Simulation summary

Task: estimate the DFT-r2SCAN result for MgKAs (P4/nmm, no. 129) (with the lattice vectors of KMgSb).
Answer: theoretical VBM–CBM gap 1.14 eV

Task: estimate the DFT-PBEsol result for ordered Hf0.5Zr0.5C (R-3m, no. 166).
Answer: electronic DOS in a window of about ±0.2 eV centered on the Fermi energy 0.149 states/eV per atom

Q: What does PET-OMat-S (machine-learned potential) give for orthorhombic zinc monoarsenide (+2.4% axial strain in the [010] direction)?
A: The E_strain is 3.764 meV per atom and the tension-positive uniaxial stress is 2.422 GPa.

Q: What does DFT-PBEsol give for MgTe (magnesium telluride) (Fm-3m, no. 225)?
A: The relative permittivity εr (electronic contribution, averaged over directions) is 8.888.